| crystal | system | theory | result |
|---|---|---|---|
| gaseous MnCp(CO)2(N2) | name: dicarbonyl(cyclopentadienyl)(dinitrogen)manganese | ωB97X-D3(BJ) | center-to-ligand d_min(Mn–C) 1.802 Å; maximum centre-to-ligand Mn–C distance 2.154 Å; center–ligand internuclear distance R(Mn–N) 1.892 Å; angle between two Mn–C bonds 93 °; C–Mn–Ct angle (Ct = cyclopentadienyl centroid) 122 °; C–Mn–N valence angle 94 ° |
| gaseous MnCp(CO)2(PF3)⁺ | doublet, cation of: dicarbonyl(cyclopentadienyl)(trifluorophosphine)manganese | ωB97X-D3(BJ) | center-to-ligand d_min(Mn–C) 1.893 Å; maximum centre-to-ligand Mn–C distance 2.162 Å; d(Mn–P) 2.181 Å; angle between two Mn–C bonds 102 °; C–Mn–Ct angle (Ct = cyclopentadienyl centroid) 125 °; C–Mn–P valence angle 88 ° |